| Crystal | System | Functional | Remark | k∥-conserving fraction of electron reflection | Probability of electron reflection into another band |
|---|---|---|---|---|---|
| fcc Rh(111) after random deposition of 14.0 O atoms per nm² and a subsequent anneal | configurational average (2 samples), supercell area A = 100 Å² | DFT-r2SCAN | not checked against measurements; some of the deposited atoms didn't stay | 0.22 | 0.54 |
| Pnma Rh2Si(010) with one adsorbed O atom per cell | 80 Å² surface cell | DFT-r2SCAN | not checked against measurements; a wider cell would probably scatter more | 0.68 | 0.53 |
| fcc Cu(111) under a thin melt-quenched Ru layer | layer of 30 atoms per nm², mean of 2 samples, 89 Å² surface cell | DFT-r2SCAN | not checked against measurements; a learned potential made the layer; so thin a layer can crystallize, which makes the result depend on the cell | 0.33 | 0.00 |
| D022 Al3Hf(112) with 16.4 O atoms per nm², deposited at random and annealed | configurational average (2 samples), supercell area A = 116 Å² | DFT-r2SCAN | not checked against measurements | 0.41 | 0.34 |
| fcc Al(111) with a single F adatom per supercell | simulation cell covering 111 Å² of surface | DFT-r2SCAN | not checked against measurements | 0.94 | 0.04 |
| Al-terminated L12 Al3Sc(100) with one adsorbed O atom per cell | simulation cell covering 134 Å² of surface | DFT-r2SCAN | not checked against measurements | 0.74 | 0.19 |
| bcc W(110) roughened by a half-monolayer strip of its own atoms between two straight steps | inter-step distance around 12.9 Å, slab cross-section 71 Å² | DFT-r2SCAN | not checked against measurements | 0.47 | 0.16 |
| fcc Cu(111) after random deposition of 5.6 N atoms per nm² and a subsequent anneal | configurational average (2 samples), supercell area A = 89 Å² | DFT-r2SCAN | not checked against measurements; some of the deposited atoms didn't stay | 0.26 | 0.00 |
| D022 Al3Ti(112) roughened by a half-monolayer strip of its own atoms between two straight steps | inter-step distance around 10.8 Å, slab cross-section 110 Å² | DFT-r2SCAN | not checked against measurements | 0.32 | 0.32 |
| Al-terminated θ-CuAl2(110) with one adsorbed H atom per cell | cut with its top layer 1.35 Å above the next (Al) layer, termination variant 1, 163 Å² surface cell | DFT-r2SCAN | not checked against measurements | 0.93 | 0.19 |
| Si-adsorbed hcp Ru(10-10) surface with one Si adatom per surface cell | terminated with the top layer 0.78 Å above the second layer, surface cell area 92 Å² | DFT-r2SCAN | not checked against measurements | 0.68 | 0.57 |
| face-centred cubic copper (111) with a thin melt-quenched TiN cap layer | 43 atoms/nm² layer, averaged over 2 samples, 89 Å² surface cell | DFT-r2SCAN | not checked against measurements; a learned potential made the layer; so thin a layer can crystallize, which makes the result depend on the cell | 0.30 | 0.00 |
| silicon-terminated (111) face of fluorite-structured CoSi2 with 8.2 hydrogen atoms per square nanometer added at random and subsequently annealed | mean over 2 realizations, cleaved with the outermost layer 0.77 Å above the underlying (Co) layer, in-plane cell area 147 Å² | DFT-r2SCAN | not checked against measurements | 0.61 | 0.54 |
| face-centred cubic copper (110) with a thin melt-quenched SiO2 cap layer | 39 atoms/nm² layer, averaged over 2 samples, 108 Å² surface cell | DFT-r2SCAN | not checked against measurements; a learned potential made the layer | 0.65 | 0.00 |
| hcp Ru(0001) with a thin melt-quenched SiO2 overlayer | 38 atoms/nm² layer, averaged over 2 samples, 101 Å² surface cell | DFT-r2SCAN | not checked against measurements; a learned potential made the layer | 0.59 | 0.35 |
| L12 Al3Zr(111) under a thin melt-quenched SiO2 layer | 39 atoms/nm² layer, averaged over 2 samples, 116 Å² surface cell | DFT-r2SCAN | not checked against measurements; a learned potential made the layer; a wider cell would probably scatter more | 0.48 | 0.22 |
| face-centred cubic aluminum (111) with a thin melt-quenched Al2O3 cap layer | 50 atoms/nm² layer, averaged over 2 samples, 111 Å² surface cell | DFT-r2SCAN | not checked against measurements; a learned potential made the layer | 0.21 | 0.12 |
| rough (010) surface of MnP-type PdSi with 0.5 ML of self-adatoms on random lattice sites | configurational average (2 samples), supercell area A = 137 Å² | DFT-r2SCAN | not checked against measurements | 0.39 | 0.61 |
| Al-terminated θ-CuAl2(110) under a thin melt-quenched Ru layer | layer of 30 atoms per nm², mean of 2 samples, cut with its top layer 1.35 Å above the next (Al) layer, termination variant 1, 163 Å² surface cell | DFT-r2SCAN | not checked against measurements; a learned potential made the layer; so thin a layer can crystallize, which makes the result depend on the cell | 0.28 | 0.49 |
| bcc Mo(110) with a flat, clean surface | 112 Å² surface cell | DFT-r2SCAN | not checked against measurements | 1 | 0.07 |
| fcc Ir(110) with a flat, clean surface | 125 Å² surface cell | DFT-r2SCAN | not checked against measurements | 1 | 0.24 |
| Pmmn Cu3Al(100) under a thin melt-quenched Al2O3 layer | layer of 49 atoms per nm², mean of 2 samples, 92 Å² surface cell, with the a axis shorter than b | DFT-r2SCAN | not checked against measurements; a learned potential made the layer | 0.43 | 0.56 |